Simulation summary

Al$_4$TeSe$_2$S (Pm) was studied in HSE06+D3(BJ), where its E$_{form}$ equals -0.73 eV per atom.